{"formula": "RbThF5", "sg": "Pbcm", "xc": "r2SCAN", "²²⁹Th quadrupole coupling constant [MHz]": 1576.5}